First-principles data

At the SevenNet-l3i5 (machine-learned potential) level, tetragonal V2RuFe in P4/mmm shows a K0 of 274 GPa.

At the SevenNet-0 (machine-learned potential) level, Al8P7Sb in Cm shows a K0 of 82 GPa.

According to PBE, Al2PN in P-4m2 has a K0 of 112 GPa.

According to PBEsol, rhombohedral ordered Al0.25Ga0.75H3 in R-3m has a K0 of 33 GPa.

At the PET-OMAD-S (machine-learned potential) level, monoclinic Li2ScAg2 in C2/m shows a K0 of 54 GPa.

At the SevenNet-0+D3(BJ) (machine-learned potential) level, rhombohedral MoSeTe in R3m shows a K0 of 53 GPa.

According to GFN1-xTB (tight binding), Ga2Al2P3As in Pmm2 has a K0 of 61 GPa.

At the MACE-MPA-0 (machine-learned potential) level, SrPbO3 in Cmcm shows a K0 of 105 GPa.

According to PET-OMAD-S (machine-learned potential), monoclinic Au3CuSn4 in P2/m has a K0 of 85 GPa.

According to PBEsol, ZnCdAl4O8 in F-43m has a K0 of 193 GPa.

According to GFN1-xTB (tight binding), Co2NiRuSi8 in I4/mmm has a K0 of 135 GPa.

At the SevenNet-l3i5 (machine-learned potential) level, triclinic CsKAs2F12 in P-1 shows a K0 of 14 GPa.

At the MACE-MPA-0 (machine-learned potential) level, tetragonal ordered Mg0.5Cd0.5O in P4/mmm shows a K0 of 137 GPa.

According to MACE-MPA-0 (machine-learned potential), MnFeNi2 in Pmmm (remark: doubtful: it relaxed to a cell whose proportions differ from the given one's by over 8%) has a K0 of 153 GPa.

At the PET-OMAD-S (machine-learned potential) level, ZrTa3Si2Ge2 in Fmmm shows a K0 of 164 GPa.

At the PBEsol level, orthorhombic In2Ga2PAs3 in Pmm2 (remark: doubtful: the smearing may have much effect on the result) shows a K0 of 60 GPa.

At the PBE level, cubic BaSrZr2O6 in Fm-3m shows a K0 of 151 GPa.

At the PBE+D3(BJ) level, hexagonal ordered GaTe0.5S0.5 in P-6m2 shows a K0 of 31 GPa.

According to EAM (force field), monoclinic Fe3Ni2 in C2/m has a K0 of 212 GPa. As measured, Fe0.60Ni0.40 (alloy, Fm-3m) has a bulk modulus of 129 GPa (paramagnetic-state modulus).

At the PET-OMat-S (machine-learned potential) level, monoclinic Al6As2PSb3 in Cm shows a K0 of 57 GPa.

At the PET-OMAD-S (machine-learned potential) level, hexagonal ordered W0.5Mo0.5B2 in P-6m2 shows a K0 of 300 GPa.

At the PET-OMAD-S (machine-learned potential) level, tetragonal Si5Ge2C in P-42m shows a K0 of 102 GPa.

According to Stillinger-Weber (force field), monoclinic Hg3Zn2SeTe4 in Cm has a K0 of 49 GPa.

According to Stillinger-Weber (force field), trigonal HgZn2SeTe2 in P3m1 has a K0 of 54 GPa.

At the SevenNet-l3i5 (machine-learned potential) level, rhombohedral Na3LiNb4O12 in R3 shows a K0 of 76 GPa.

According to PBEsol, trigonal ordered Sn0.5Ge0.25Si0.25 in P3m1 has a K0 of 53 GPa.

At the PET-MAD-S 1.6+D3(BJ) (machine-learned potential) level, rhombohedral InSbSeTe2 in R3m shows a K0 of 34 GPa.

According to PBEsol, tetragonal CsAgO in I4/mmm has a K0 of 25 GPa.

According to MACE-MPA-0 (machine-learned potential), monoclinic Li4H8O4IBr2Cl in Pm has a K0 of 23 GPa.

At the PBE+D3 level, monoclinic GaAl3As2Sb2 in Pm shows a K0 of 58 GPa.

According to PET-OMat-S (machine-learned potential), triclinic Li6Sb2Se5S in P1 has a K0 of 22 GPa.

At the PET-OMat-S (machine-learned potential) level, orthorhombic RuZnB4 in Pmm2 shows a K0 of 203 GPa.